DFT results

At the HSE12s+SOC level, PtGe2 (space group Fm-3m) (on the lattice of PtSn2) shows a density of states within about 0.2 eV of the Fermi level of 0.420 states/eV per atom and a mean Fermi velocity of 7.993 10⁵ m/s.

At the HSE03 level, the molybdenum gallium silicide Mo6GaSi (space group Pm-3, No. 200) shows a density of states within about 0.2 eV of the Fermi level of 0.389 states/eV per atom.

According to LDA, the thallium gold antimonide TlAu2Sb (space group Pm, No. 6) has a density of states within about 0.2 eV of the Fermi level of 0.383 states/eV per atom.

At the r²SCAN+SOC level, the zirconium molybdenum nitride ZrMoN (space group P4/nmm, No. 129) shows a density of states within about 0.2 eV of the Fermi level of 0.391 states/eV per atom.

At the HSE12s level, SrHfPt intermetallic (space group P4/nmm, No. 129) shows a density of states within about 0.2 eV of the Fermi level of 0.787 states/eV per atom.

According to r²SCAN+SOC, ZnSc2Zr intermetallic (space group P4/mmm, No. 123) has a density of states within about 0.2 eV of the Fermi level of 0.983 states/eV per atom and a mean Fermi velocity of 2.370 10⁵ m/s.

According to r2SCAN, V4CrMo3 intermetallic (space group Fmmm, No. 69) has a density of states within about 0.2 eV of the Fermi level of 0.918 states/eV per atom.

According to r2SCAN, YRh intermetallic (space group Pm-3m, No. 221) (same cell size and shape as ScRh) has a density of states within about 0.2 eV of the Fermi level of 0.449 states/eV per atom and a mean Fermi velocity of 5.423 10⁵ m/s.

According to r²SCAN+rVV10, PtCu3 intermetallic (space group Pm-3m, No. 221) has a density of states within about 0.2 eV of the Fermi level of 0.450 states/eV per atom and a mean Fermi velocity of 5.941 10⁵ m/s.

At the PBEsol level, B2 In3 P4 Sb1 (space group R3m, No. 160) shows a density of states within about 0.2 eV of the Fermi level of 0.296 states/eV per atom.

According to PBEsol, Bi1 Cu3 S2 Te2 (space group Cmm2, No. 35) has a density of states within about 0.2 eV of the Fermi level of 0.477 states/eV per atom.

At the PBEsol level, MgZnIn intermetallic (space group F-43m, No. 216) shows a density of states within about 0.2 eV of the Fermi level of 0.332 states/eV per atom, a mean Fermi velocity of 10.76 10⁵ m/s, a shear modulus (Hill average) of 27.80 GPa, a Young's modulus (Hill average) of 70.76 GPa, an elastic constant C11 of 83.52 GPa and an elastic constant C12 of 36.06 GPa.

At the HSE06 level, Ti6IrBi intermetallic (space group Pm-3, No. 200) shows a density of states within about 0.2 eV of the Fermi level of 0.436 states/eV per atom.

At the HISS level, the copper iridium silicide Cu3Ir4Si2 (space group P-3m1, No. 164) shows a density of states within about 0.2 eV of the Fermi level of 0.316 states/eV per atom.

According to r²SCAN+D3(BJ)-ATM, Ge1 In1 N2 Ti4 (space group P-6m2, No. 187) has a density of states within about 0.2 eV of the Fermi level of 0.510 states/eV per atom.

At the LDA+SOC level, zirconium monotelluride (space group P-6m2, No. 187) shows a density of states within about 0.2 eV of the Fermi level of 0.175 states/eV per atom and a mean Fermi velocity of 2.602 10⁵ m/s.